crystal, symmetry, system, method, remark, result
gas-phase dissociative ionization e⁻ + TaEt → Ta⁺ + C2H5 + 2 e⁻, -, -, r²SCAN-D4//ωB97X-D3(BJ), not checked against measurements; an atom's spin-orbit lowering may be too small, thermodynamic threshold energy at 0 K 9.56 eV
low-density amorphous InGaZnO4 (5.53 g/cm³), -, "O atom (bonded to 2 Ga and 1 Zn at 1.83 to 1.93 Å), pristine structure from quench run 3", r²SCAN with semicore states, such values missed their lab check; a learned potential made the glass, electric quadrupole coupling constant C_Q of the O-17 nucleus 4.80 MHz
gaseous PdO(OH)⁺, -, "triplet, cation of: hydroxooxopalladium", B2GP-PLYP-D3(BJ)//ωB97X-D3(BJ), -, relative electronic energy of the quintet state (triplet = 0) 0.15 eV
gas-phase reaction MgCp2 + HF → MgCpF + CpH, -, -, ωB97M(2)//PBE0-D3(BJ), not checked against measurements, ΔH(298 K) of reaction -24.1 kJ mol⁻¹
aqueous reaction in which HCl breaks the Ge-Ge bond of the Ge model cluster Ge(GeH3)(OH)2-GeH3, -, "direct mechanism with no adduct intermediate, 3 additional explicit waters, preformed etchant complex at 1 mol/L", ωB97M-V/SMD//B3LYP-D4, this method missed its lab check, "electronic energy of the pre-reaction complex with respect to the separated reactants -55.9 kJ mol⁻¹; electronic energy of the first transition state relative to the separated reactants (Ge-Cl forms and Ge-Ge breaks) 65.0 kJ/mol; Eel(INT, bond broken, new group on the center) − Eel(separated reactants) 67.5 kJ mol⁻¹; electronic energy of the transition state involving 2 hydrogen transfers (TS2) referenced to the infinitely separated reactants 83.9 kJ mol⁻¹; electronic energy of the post-reactive complex measured from the reactants at infinite separation -53.9 kJ mol⁻¹"
hexagonal Si3N4, "P63/m, #176", "β-Si3N4 type, under purely uniaxial compressive stress along [0001]", DFT (r2SCAN), "past the peak, where the crystal may have given way; past the first instability in r2SCAN", length of the most stretched Si–N bond at 26% compressive strain 1.753 Å
low-k organosilicate glass (SiCOH) with a 1:3 CH3:Si ratio (Si30C10O55H30 supercell), -, "reaction Si-O + HF → Si-F + H-O of one molecule with one Si-O bond, single 1.63 Å bond picked for low TS energy, attacked Si 4-fold coordinated by O, leaving O 2-fold coordinated by Si, bond angle at that O 127°", r²SCAN+rVV10, "barely checked against measurements; the glass is a bond-switching model; probably about 0.2 eV too low, to judge by coupled cluster on molecules", transition-state energy relative to the gas-phase molecule and pristine glass 0.58 eV; activation energy relative to the molecule's lowest-energy state next to the bond 1.13 eV
"In-Ga-Zn oxide (amorphous, 4:1:1 metal atomic ratio)", -, "O atom (bonded to 4 In; 3.38 Å from the defect) at an O vacancy (charge +2; the missing O was bonded to 3 In and 1 Ga; nearest metals In at 2.2 Å, In at 2.4 Å, Ga at 2.6 Å, In at 2.8 Å and In at 3.8 Å)", DFT (r2SCAN), such values missed their lab check; a learned potential made the glass, electric quadrupole coupling constant C_Q of the O-17 nucleus -2.51 MHz; quadrupolar asymmetry 0.65